[RPBE+D4] Si at the coincidence interface of Rh(111) with two sheets of graphene, one solute atom per 0.81 nm², matched at 13:16 surface cells, rotated by 13.9°, graphene strained by -1.6% and -1.6% (remark: not checked against measurements; an idealized interface, with no sites tried inside the graphene): solute binding energy at the most stable site relative to a substitutional site in bulk Rh, negative if bound = -0.51 eV
[r2SCAN] amorphous InGaZnO4, O atom (bonded to 3 Ga; 3.98 Å from the defect) at an O vacancy (charge 0; the missing O was bonded to 2 Ga and 1 Zn; nearest metals Ga at 1.6 Å, Zn at 1.6 Å, Ga at 1.7 Å, Zn at 3.1 Å and In at 3.3 Å) (remark: not checked against measurements; a learned potential made the glass; with the core hole its sign may differ): initial-state O 1s core-level shift (CLS) from the mean O binding energy in the defect-free film = 0.43 eV, initial-state contribution to the O 1s binding energy shift, referenced to the same atom with no defect present = -0.02 eV